Computed values

When Zr3N(11-20) surface (#167) (14.0 Å thin film) is calculated with PBEsol, the workfunction is 3.16 eV.
We ran OFR2 on Al7Ga5(100) surface (#12) (6.6 Å thin film) and found that its workfunction is 4.29 eV.
When Rh2MgSi(001) surface (#63) (14.0 Å thin film) is calculated with HISS, the workfunction is 3.84 eV.
When IrZrP(100) surface (#62) (9.7 Å thin film) is calculated with GAM, the workfunction is 4.36 eV.
When the (001) surface of CaPt4Ge2 (P42/mnm) (9.8 Å film) is calculated with r2SCAN+SOC, the workfunction is 4.48 eV.
When Mn4MoV5(101) surface (#123) (11.3 Å thin film) is calculated with r2SCAN, the workfunction is 4.02 eV.
We ran r2SCAN on Tl3Ca(111) surface (#221) (16.5 Å thin film) and found that its workfunction is 3.51 eV.
We ran r2SCAN-L on CuCo2Nb(110) surface (#225) (10.2 Å thin film) and found that its workfunction is 4.57 eV.
When Zn4Ni2Y(101) surface (#139) (11.7 Å thin film) is calculated with HISS, the workfunction is 4.57 eV.
We ran r2SCAN on CoRu2(11-20) surface (#187) (4.0 Å thin film) and found that its workfunction is 4.29 eV.
We ran r2SCAN+rVV10 on ZnNi2V(110) surface (#123) (7.2 Å thin film) and found that its workfunction is 4.67 eV.
We ran PBEsol+SOC on the (100) surface of Fe7Ir (I4/mmm) (4.0 Å film) and found that its workfunction is 4.81 eV.
We ran r2SCAN on ZnAuTi4C2(11-20) surface (#187) (7.6 Å thin film) and found that its workfunction is 3.41 eV.
When Ir4Sc2Mg2B(101) surface (#139) (14.0 Å thin film) is calculated with GAM, the workfunction is 3.89 eV.
We ran r2SCAN on Zn3Ni4Mn2(100) surface (#12) (11.2 Å thin film) and found that its workfunction is 4.06 eV.
We ran r2SCAN+SOC on AlTi2HfN(110) surface (#63) (8.9 Å thin film) and found that its workfunction is 3.47 eV.
We ran r2SCAN on CuPt4Nb5(110) surface (#123) (5.9 Å thin film) and found that its workfunction is 4.33 eV.
When a (101) film of Zr4GaSi (about 8 Å thick (on the ordered crystal's own axes), with Al for the outermost Ga) is calculated with HSE06, the workfunction is 3.49 eV.
When a film with its surfaces parallel to the (100) planes of AuPdLaGe2 (thickness ≈ 9 Å, indices referred to the ordered cell) is calculated with LDA, the workfunction is 4.32 eV.
When NiMnCaP2(100) surface (#119) (5.7 Å thin film) is calculated with PBEsol, the workfunction is 4.00 eV.
We ran LDA on a film with its surfaces parallel to the (0001) planes of calcium (Ca) (thickness ~13 Å, Sr replacing the outermost Ca atoms) and found that its workfunction is 3.01 eV.
When the (100) surface of LaIrGa3 (I4mm) (4.3 Å film) is calculated with r2SCAN, the workfunction is 3.75 eV.
When a film with its surfaces parallel to the (110) planes of InNiPtHf (thickness t ≈ 9 Å) is calculated with HSE06, the workfunction is 4.19 eV.
When Ag2Pt3(110) surface (#139) (5.9 Å thin film) is calculated with HISS, the workfunction is 4.96 eV.